* β-Si3N4(0001) with 6.0 OH and 6.0 NH per nm², carrying the product of Ru(dmbd)(CO)3 → Ru(dmbd)(CO)2* + CO, H2 adsorbed, 1.50 nm² cell: rev-vdW-DF2//r²SCAN+rVV10 (remark: not checked against measurements; the slab has a lower form) molecular adsorption energy (negative if bound) -0.08 eV
* gas-phase reaction MoOCl4 + Si(OH)(OSiH3)3 → Mo(OSi(OSiH3)3)(OH)Cl4, second reactant: a molecular model of a lone silanol; surface modeled: silica: ωB97X-D3(BJ) Hirshfeld partial charge on Mo in the reaction product 0.86 e
* clean TiN(100), surface Ti atom (bonded to 5 N, and to O of the adsorbate; 0.5 Å above the adsorbate-free surface's top heavy atom; one of 3 alike) beside reacted O3 (split into 3 × O (on Ti)), coverage 0.86 per nm²: r²SCAN ΔSCF on r²SCAN+rVV10 geometries (remark: its lab check passed, but had no case like this; other products may be lower) binding energy offset of the titanium 2p3/2 photoemission peak from the substrate's own peak 0.15 eV, Ti 2p3/2 CLS in the initial-state approximation, relative to the substrate peak -0.87 eV, ΔBE_final(Ti 2p3/2) vs. substrate peak 1.02 eV
* methylated a-SiO2 representing SiOCH, with surface densities of 2.8 nm⁻² for Si-CH3 and 1.4 nm⁻² for OH, reaction O-H* + MoF6 → O-MoF5* + HF, 1.45 nm² cell, gas at 10 Pa: transition-state theory on optB88-vdW//r²SCAN+rVV10 (remark: r2SCAN+rVV10 missed its lab check on sticking probabilities; one patch of a glass that a learned potential made; the slab may have a lower form) log₁₀ of the net reaction rate per surface site (s⁻¹) at 150 °C, side reactions ignored -4.7, log₁₀ of the net reaction rate per surface site (s⁻¹) at 250 °C, side reactions ignored -3.9, log₁₀ of the net reaction rate per surface site (s⁻¹) at 350 °C, side reactions ignored -3.3, log₁₀ of the net reaction rate per surface site (s⁻¹) at 450 °C, side reactions ignored -2.9
* Si, Sc on a lattice site (Sc_Si), charge 0, spin 1/2, about Cs symmetry, nucleus: Si with 4 Si at 2.35 to 2.36 Å, 5.56 Å from the atom with the most spin, mean of 3 alike: DD-PBE0 on HSE06 geometries (remark: sensitive to the k-mesh; the isotropic part lacks core polarization) isotropic ²⁹Si hyperfine parameter A_iso -13.6 MHz, ²⁹Si anisotropic HFCC A_aniso (A∥ = A_iso + 2A_aniso) -2.80 MHz
* gas-phase reaction Ir(iPr-amd)(CO)2 + NH3 → Ir(NH2)(CO)2 + HiPr-amd, iPr-amd: N,N'-diisopropylacetamidinato: ωB97M-V//PBE0-D3(BJ) (remark: not checked against measurements) reaction enthalpy at 298 K 132.9 kJ/mol, reaction Gibbs energy, Δ_rG, at T = 298 K and p = 1 bar 122 kJ/mol, reaction Gibbs energy, Δ_rG, at T = 500 K and p = 1 bar 113 kJ/mol, reaction Gibbs energy, Δ_rG, at T = 700 K and p = 1 bar 102 kJ/mol
* (0001) graphite surface, one impact of a neutral 14 eV Ar atom, incident at 60° from the normal, on a line that passes 1.79 Å from C at the top and 1.37 Å from C at the top, slab at 0 K, at the moment of the greatest force on the projectile: r2SCAN meta-GGA (remark: not checked against measurements; one trajectory, not a mean) PE vs. resting slab + distant projectile 2.66 eV
* orthorhombic Pca2_1 ZrO2 with Y and Ti on 12.5% and 6.25% of the cation sites and compensating V_O on 3.12% of the O sites, stress-free, one quasi-random Zr26Y4Ti2O62 cell, single domain, axis 1 the long one and 3 along the polarization as counted from fluorite: r²SCAN+rVV10 (remark: the polar phase is strongly distorted) frozen-ion piezoelectric constant e33 0.46 C m⁻², ion-relaxation contribution to e33 -1.06 C m⁻², elastic stiffness coefficient C33, clamped-ion contribution 426 GPa